DFT results

We ran EAM (force field) on Cu$_{2}$AgPt in P4/mmm (remark: doubtful: it relaxed to a cell whose proportions differ from the given one's by over 8%; without LO-TO splitting) and found that its highest optical phonon frequency at Γ is 241 cm^-1. We ran DFT (PBEsol) on Cr$_{2}$Nb$_{2}$CN in P4mm and found that its ρ$_{0}$ × λ (∥ c) is 21.97 10⁻¹⁶ Ω m². We ran hybrid DFT (HSE06) on SnIn$_{2}$CdO$_{6}$ in P$\bar{6}$m2 and found that its computed bandgap energy is 0.00 eV. We ran optB88-vdW on SnGeTe$_{2}$ in Pmn2$_{1}$ (under biaxial strain of -0.8% in the (010) plane) and found that its total energy per atom referenced to zero strain is 1.045 meV atom⁻¹ and its average in-plane stress (σ$_{xx}$ + σ$_{yy}$)/2 (tensile > 0) is -0.576 GPa.